Calculated properties

Compound, Symmetry, Theory, Computed minimum direct band gap [eV]
CaTa2O6, C2/m, GW (G₀W₀@r²SCAN), 6.373